DFT results

We ran r2SCAN on r2SCAN+rVV10 geometries on a surface Ni atom (bonded to 6 Al and 4 Ni, and to Cl of the adsorbate; 0.1 Å below the adsorbate-free surface's top heavy atom; one of 2 alike) beside adsorbed atomic Cl on bare NiAl(110) (coverage 1.08 per nm²) and found that its Bader effective charge of nickel in the ground state is -1.36 e and its net Bader charge of the core-ionized nickel atom, core-hole charge included is -0.59 e.